At the RPBE//rev-vdW-DF2 level, loss of a C atom from CCCHCCHCC* to the Ru(10-15) surface, leaving CCHCCHCC* + C* (remark: not checked against measurements) shows a reaction energy for separately adsorbed reactants and products of 0.01 eV.
According to rev-vdW-DF2, N<sub>2</sub> on Al-terminated γ-TiAl(110) has a change in zero-point energy upon adsorption of 0.05 eV, a net Bader charge of the adsorbate of -2.27 e, a work function change upon adsorption at one adsorbate per 1.37 nm² of -0.07 eV and a highest harmonic vibrational frequency of the adsorbate of 1107 1/cm.
According to PBEsol on r2SCAN geometries, an added gallium atom in amorphous silicon oxycarbide with 9% C and no H (mean over cells' lowest sites) (remark: not checked against measurements; the glass is a bond-switching model; inside a band) has a trap level E<sub>t</sub> − E<sub>v</sub> (3+/1+) of -0.03 eV.
At the a collision-limit estimate on ωB97M-V//PBE0-D3(BJ) level, the gas-phase reaction ScCl3(C2H4) → ScCl3 + C2H4 (remark: not checked against measurements) shows an upper-limit estimate of log10(k<sub>∞</sub> / s⁻¹) at T = 200 °C of 8.1, an upper-limit estimate of log10(k<sub>∞</sub> / s⁻¹) at T = 300 °C of 9.6 and an upper-limit estimate of log10(k<sub>∞</sub> / s⁻¹) at T = 400 °C of 10.6.
According to HSE06, interstitial H in monoclinic HfO2 [P21/c] (charge 0, spin 1/2, about C1 symmetry, nucleus: O with 3 Hf at 2.04 to 2.14 Å and 1 H at 2.20 Å, 2.2 Å from the atom with the most spin) (remark: this charge is never the stable one) has a ¹⁷O isotropic hyperfine coupling constant of -19.6 MHz, a ¹⁷O anisotropic HFCC A<sub>aniso</sub> (A∥ = A<sub>iso</sub> + 2A_aniso) of -10.9 MHz, a net unpaired spin inside the atomic Voronoi polyhedron of 0.062 electrons, a s-orbital spin population in the atom's PAW sphere of 0.003 electrons and a PAW-sphere p spin population of the atom of 0.052 electrons.
At the DD-RSH-CAM level, the Au<sub>Si</sub> defect in 4H-silicon carbide (on the 2b site with 4 C neighbours at a mean 1.89 Å) (remark: spin-orbit coupling matters here, and is left out; less sure for a partly filled d or f shell; a charge may not be stable) shows a trap level E<sub>t</sub> − E<sub>v</sub> (2+/1+) of 0.18 eV and a trap depth E<sub>c</sub> − E<sub>t</sub> (2+/1+) of 3.16 eV.
At the LC-ωPBE-D3(BJ)/SMD//B3LYP-D4 level, the Ge–H bond-breaking reaction between the HF<sub>2</sub>⁻ anion and the Ge model cluster GeH(GeH<sub>3</sub>)(OH)-H with water as solvent (3 further explicit waters, etchant at 1 mol/L, direct path with no adduct) (remark: this method missed its lab check) shows a reactant-complex free energy at 25 °C, referenced to the free reactants of 22.2 kJ mol⁻¹, a transition-state Gibbs energy with respect to the separated reactants at 25 °C (Ge-F bond forming, Ge-H bond breaking, hydrogen transfer) of 126.3 kJ mol⁻¹ and a relative free energy of the product complex (PC) at 25 °C, with the sum of the isolated reactants set to zero of 2.9 kJ mol⁻¹.
At the rev-vdW-DF2 level, the band of the C-C stretch of CH3 bonded to C (mixed with the N-C stretch of CH3 bonded to N; the higher in wavenumber of 2 such; one mode per cell) at the reacting site after the step O-H* + Hf(NEtMe)4 → O-Hf(NEtMe)3* + HNEtMe on (OH + H)/Ge(100)-(2×1) with one pair on every dimer and all pairs oriented alike along the row (1.3 nm² cell) (remark: the product may have lower forms) shows a d<sub>avg</sub> of the bonds involved in the stretching mode of 1.521 angstrom.
According to RPBE//rev-vdW-DF2, the reaction CH3CN* + O* → CH2CN* + OH* on Co(0001) has a barrier height from the separately adsorbed reactants of 1.40 eV.
According to ωB97M-V without VV10//ωB97X-D3(BJ), gaseous CrI3 (name: chromium triiodide) has a net dipole moment of 0.02 D.
According to HSE06 + one-dimensional multiphonon theory, the N<sub>i</sub> defect in wurtzite zinc(II) oxide [P6<sub>3</sub>mc] (net spin 1 μB at charge +2 and 2 μB at charge +1, in a metastable form at charge +2) (remark: one charge is never the lowest (negative U); other routes probably dominate; such values missed their lab check badly, and real capture can be far faster) has an electron trapping cross-section at 300 K, direct multiphonon mechanism, trap charge +2 before capture of 3.2e-18 cm², an electron trapping cross-section at 150 K, direct multiphonon mechanism, trap charge +2 before capture of 4.8e-19 cm², an electron trapping cross-section at 450 K, direct multiphonon mechanism, trap charge +2 before capture of 1.1e-17 cm², a nonradiative electron capture coefficient at 300 K, direct multiphonon emission, for a center initially in charge state +2 of 7.6e-11 cm³/s and a thermal activation energy of σ<sub>n</sub> near 300 K, electron capture at q = +2 of 0.08 eV.
At the r2SCAN ΔSCF on HSE06 geometries level, an O atom (bonded to 1 Si at 1.77 Å and 2 Al at 1.89 to 1.92 Å; 1.7 Å from the defect's centre; 0.4 Å into the amorphous SiO2 from the interface) at an O vacancy (charge +2; 1.2 Å into the amorphous Al2O3 from the interface) in a stack of a-Al<sub>2</sub>O<sub>3</sub>/a-SiO<sub>2</sub> stack (remark: atoms' shifts narrowly missed their lab check; one small model of the interface; includes a wider rearrangement of the stack) shows an O 1s chemical shift relative to the same atom in the absence of the defect of 3.72 eV.
At the ωB97M-V//ωB97X-D3(BJ) level, the gas-phase dissociation Bi(NH2)3⁺ → Bi(NH2)2 + NH2⁺ (remark: not checked against measurements) shows a ΔE<sub>diss</sub>(0 K) of 5.46 eV.
According to r²SCAN, a Ga atom (bonded to 5 O; 2.98 Å from the defect) at interstitial H (charge -1; as a hydroxyl; nearest metals Zn at 2.5 Å, Ga at 2.6 Å, In at 2.7 Å, Zn at 2.8 Å and Ga at 3.0 Å) in low-density a-InGaZnO<sub>4</sub> (ρ = 5.53 g/cm³) (remark: not checked against measurements; a learned potential made the glass; the structure isn't a minimum in HSE06; metals trap two of the electrons, and in HSE06 such forms are almost never as stable as charge +1; includes a lasting rearrangement of the glass; without the cell's charged background, about 0.2 eV higher per unit of positive charge; with the core hole its sign may differ) has an initial-state Ga 1s core-level binding energy shift relative to the Ga average in the defect-free film of 0.39 eV and a defect-induced initial-state shift in the Ga 1s binding energy of the same atom of -0.06 eV.
At the RPBE-D3//r2SCAN+rVV10 level, AlMe2Cl adsorbed on Si(100)-(2×1), with one NH2 and one H on each dimer, and every NH2 on the same side of the row (coverage 0.85 per nm², intact) (remark: not checked against measurements) shows an adsorption energy relative to ½ [AlMe2Cl]2 of -0.88 eV.
According to r2SCAN+rVV10//rev-vdW-DF2, the reaction Pt(CH3)2(CO)2* → Pt(CH3)2(CO)* + CO* on Si-terminated PtSi(011) (axes b < a < c) (remark: this method puts whole depositions too far uphill) has a reaction energy for separately adsorbed reactants and products of -0.12 eV.
According to ωB97M-V//ωB97X-D3(BJ), the gas-phase reaction Ru(dmbd)(CO)2 + Si(NH2)(OSiH3)3 → RuH(NHSi(OSiH3)3)(dmbd)(CO)2 (second reactant: a molecular model of an amino group on oxide; surface modeled: silicon oxynitride; dmbd: 2,3-dimethylbutadiene) has an Eckart tunnelling factor κ at 100 °C for the highest TS of 2.3, an Eckart tunnelling factor κ at 200 °C for the highest TS of 1.7, an Eckart tunnelling factor κ at 300 °C for the highest TS of 1.4 and an Eckart tunnelling factor κ at 400 °C for the highest TS of 1.3.
According to r2SCAN+rVV10//rev-vdW-DF2, the reaction Ni(Me-amd)2* → Ni(CH3NC(CH3)NCH2)(Me-amd)* + H* on Al/Ni-terminated NiAl(110) (Me-amd: N,N'-dimethylacetamidinate) (remark: the same calculation in rev-vdW-DF2 missed its lab check) has an activation energy from the adsorbed reactant of 0.97 eV and a saddle-point energy with respect to the gaseous reactant of -2.48 eV.
At the HSE06 on r2SCAN geometries level, gallium(III) arsenide [F-43m] (in uniaxial strain normal to (110), lateral lattice held) (remark: on a coarse k-mesh that may miss the band edges) shows a band gap at the r2SCAN maximum stress of 0.46 eV.
At the HSE06 level, a Si atom (bonded to 1 O at 1.66 Å and 3 Si at 2.36 to 2.42 Å; 4.9 Å from the defect's centre; 0.7 Å into the Si0.75Ge0.25 from the interface) at interstitial H (charge +1; 1.0 Å into the amorphous SiO2 from the interface) in a stack of SiO<sub>2</sub> on Si<sub>0.75</sub>Ge<sub>0.25</sub>(001) biaxially strained to the Si lattice constant (remark: one small model of the interface; the alloy is an ordered stand-in) shows a q<sub>IAO</sub>(Si) in the ground state of 0.59 e.
At the PBEsol + defect scattering theory level, the Ru<sub>Al</sub> defect in Al<sub>3</sub>Ni<sub>2</sub> [P-3m1] (the 2d Al site) (remark: not checked against measurements) shows a Tr(Δρ<sub>0</sub>)/(3c) (c → 0) of 54.1 μΩ cm per at.%.
At the rev-vdW-DF2 level, SiCl<sub>2</sub> on CsCl-structured RuSi(110), mixed Ru/Si termination shows a change in zero-point energy upon adsorption of 0.04 eV, a net Bader charge of the adsorbate of 0.10 e, a work function change upon adsorption at one adsorbate per 0.97 nm² of 0.41 eV and a highest harmonic vibrational frequency of the adsorbate of 505 1/cm.
According to HSE06 ΔSCF on r2SCAN+rVV10 geometries, a surface O atom (bonded to Si, and to Hf of the adsorbate; 0.7 Å below the adsorbate-free surface's top heavy atom) beside reacted HfI4 (split into HfI3 (on O) and I (on Si)) on amorphous SiO2 with 4.1 Si-CH3 per nm² (coverage 0.69 per nm²) (remark: its lab check passed, but had no case like this; one small patch, and a learned potential made the glass; other products may be lower) has an O 1s core ionization energy (relative to the vacuum level of the surface with no adsorbate, calibrated using one experimental peak) of 536.45 eV and an O 1s CLS relative to the substrate component of -0.83 eV.
At the scalar-relativistic ωB97M-V level, an isolated N⁰–W⁰ atom pair (lowest electronic state found, head-on collision, by centre-of-mass energy) (remark: not checked against measurements; lacks spin-orbit coupling, which matters here) shows an internuclear separation at closest approach for E = 1 eV of 1.299 angstrom, an internuclear separation at closest approach for E = 3 eV of 1.265 angstrom, an internuclear separation at closest approach for E = 10 eV of 1.180 angstrom, an internuclear separation at closest approach for E = 30 eV of 1.043 angstrom and an internuclear separation at closest approach for E = 100 eV of 0.850 angstrom.